First-principles data

When Ni₃B (010) on top of AlP (110) is calculated with r2SCAN+rVV10 with HSE06 band edges (remark: this method failed a lab check: a barrier's change between two metals on one substrate), the φBn is 0.841 eV and the φBp is 1.42 eV. When monolayer ZrSe2 on W(111) is calculated with r2SCAN+rVV10 with HSE06 band edges (remark: the sheet didn't stay whole; this method failed a lab check: a barrier's change between two contacts, against spectra), the φBn is 0.354 eV and the φBp is 0.689 eV. When P-3m1 PtTe2(0001) on P63/m AcBr3(10-10) is calculated with r2SCAN+rVV10 with HSE06 band edges (remark: this method failed a lab check: a barrier's change between two metals on one substrate), the φBn is 1.67 eV and the φBp is 3.26 eV. We ran r2SCAN+rVV10 with HSE06 band edges on monolayer WSSe (S side down) on TaSe2 (remark: this method failed a lab check: a barrier's change between two contacts, against spectra) and found that its φBn is 1.38 eV and its φBp is 0.549 eV. When MoTe₂ monolayer in contact with Ag (100) is calculated with r2SCAN+rVV10 with HSE06 band edges (remark: this method failed a lab check: a barrier's change between two contacts, against spectra), the φBn is 0.460 eV and the φBp is 0.916 eV. We ran r2SCAN+rVV10 with HSE06 band edges on Pd₂Si (10-10) on top of cubic C (110), coincidence cell 2 (remark: this method failed a lab check: a barrier's change between two metals on one substrate) and found that its φBn is 4.16 eV and its φBp is 1.14 eV. We ran r2SCAN+rVV10 with HSE06 band edges on δ-NbN (100) on top of BeO (10-10) (remark: this method failed a lab check: a barrier's change between two metals on one substrate) and found that its φBn is 4.50 eV and its φBp is 5.09 eV. When Sn (100) on top of Cu₂O (110) is calculated with r2SCAN+rVV10 with HSE06 band edges (remark: this method failed a lab check: a barrier's change between two metals on one substrate), the φBn is 0.950 eV and the φBp is 1.00 eV.